Computed values

We ran SevenNet-0 (machine-learned potential) on Cu2TiTe3 in Imm2, No. 44 and found that its min. optical phonon freq. at Γ (imag. as negative) is 39.14 cm^-1.